## Fe7Pd [Cmmm, No. 65], +2% uniaxial strain along [100]
EAM (force field) results
strain energy E_s: 1.660 meV atom⁻¹
σ (uniaxial, tension positive): 2.179 GPa

## Pt4GeV [P-6m2, No. 187], -1.2% biaxial strain in the (0001) plane
MACE-MPA-0 (machine-learned potential) results
strain energy E_s: 4.682 meV atom⁻¹
mean in-plane normal stress in the tension-positive convention: -4.087 GPa